Crystal	Space group	Functional	Calculated band gap [eV]
RbTlO2	R-3m, rhombohedral	HSE06	2.1